First-principles data

We ran MACE-MPA-0+D3(BJ) (machine-learned potential) on Mo1 S1 Se1 (P3̄m1) and found that its Hill shear modulus is 37.05 GPa, its VRH-averaged elastic modulus E is 94.33 GPa, its c11 is 243.1 GPa, its c12 is 52.18 GPa, its c13 is 20.55 GPa and its c33 is 69.59 GPa.
We ran PET-OMat-S (machine-learned potential) on TaNbC2 (P4/mmm) and found that its Hill shear modulus is 166.9 GPa, its VRH-averaged elastic modulus E is 422.6 GPa, its c11 is 511.5 GPa, its c12 is 248.2 GPa, its c13 is 141.2 GPa and its c33 is 619.7 GPa.
When Cd2 Hg1 S1 Te2 (P3m1) is calculated with PBE, the Hill shear modulus is 13.60 GPa, the VRH-averaged elastic modulus E is 36.55 GPa, the c11 is 60.36 GPa, the c12 is 29.49 GPa, the c13 is 25.94 GPa and the c33 is 67.20 GPa.
When Co2 Ir1 Ni1 (P6̄m2) is calculated with PET-OMat-S (machine-learned potential), the Hill shear modulus is 104.4 GPa, the VRH-averaged elastic modulus E is 267.4 GPa, the c11 is 372.6 GPa, the c12 is 142.6 GPa, the c13 is 111.6 GPa and the c33 is 353.4 GPa.
We ran EAM (force field) on Ni1 W1 (R3̄m) and found that its Hill shear modulus is 29.97 GPa, its VRH-averaged elastic modulus E is 83.75 GPa, its c11 is 220.5 GPa, its c12 is 114.3 GPa, its c13 is 80.45 GPa and its c33 is 233.4 GPa.
When Ag5 La1 (P6/mmm) is calculated with MACE-MPA-0 (machine-learned potential), the Hill shear modulus is 26.23 GPa, the VRH-averaged elastic modulus E is 69.54 GPa, the c11 is 103.8 GPa, the c12 is 50.33 GPa, the c13 is 43.63 GPa and the c33 is 114.8 GPa.
We ran PBE on rhombohedral perovskite potassium niobate and found that its Hill shear modulus is 29.52 GPa, its VRH-averaged elastic modulus E is 80.55 GPa, its Poisson's ratio (Hill) is 0.364, its polycrystalline longitudinal sound velocity is 5.571 km s⁻¹, its polycrystalline transverse sound velocity is 2.575 km s⁻¹ and its elastic Debye temperature θ_D is 363.4 K.
We ran PET-OMAD-S (machine-learned potential) on zinc gallium selenide (ZnGa₂Se₄) (I4̄) (same cell size and shape as ZnIn₂Se₄) and found that its Hill shear modulus is 20.94 GPa, its VRH-averaged elastic modulus E is 48.46 GPa, its c11 is 41.09 GPa, its c12 is 14.00 GPa, its c13 is 13.59 GPa and its c33 is 48.06 GPa.